First-principles data

B2Ta in No. 191, Fe_B center by r2SCAN => Bader charge on Fe -0.78 e, magnetic moment on the Fe atom 0 μB, relaxation volume 7.4 Å³, closest Fe-B contact 1.88 Å
N2TaTi in No. 141, Fe_Ta center, an ordered alloy by r2SCAN => Bader charge on Fe 1.08 e, magnetic moment on the Fe atom 3.08 μB, relaxation volume -0.4 Å³, closest Fe-N contact 2.17 Å
CW in No. 187, Fe_W center by r2SCAN => Bader charge on Fe 0.75 e, magnetic moment on the Fe atom 1.75 μB, relaxation volume -3.3 Å³, closest Fe-C contact 2.20 Å, closest Fe-W contact 2.80 Å
B2Zr in No. 191, Fe_Zr center by r2SCAN => Bader charge on Fe 0.88 e, magnetic moment on the Fe atom 3.25 μB, relaxation volume -4.4 Å³, closest Fe-B contact 2.52 Å, closest Fe-Zr contact 3.14 Å